Calculated properties

the aqueous cleavage of the Si-O bond of SiF3-OSi(OH)3 (a cluster model of SiO2) by OH⁻, 6 further explicit waters, etchant at 1 mol/L, associative path | LC-ωPBE-D3(BJ)/SMD//B3LYP-D4 (remark: this method missed its lab check; no saddle was found, so a constrained structure stands in for it; in ωB97M-V/SMD it lies below a neighboring minimum, so is no barrier from that side) | G_rel of the 6th TS (Si–O bond scission, T = 25 °C, zero at separated reactants): -47.5 kJ/mol